DFT results

BaSrZrTiO6 (space group F-43m, #216) / LDA (remark: doubtful: the cell and its end members may not have kept one structure) / formation energy referenced to the Fm-3m phases of Ba2ZrTiO6 and Sr2ZrTiO6: 5.249 meV atom⁻¹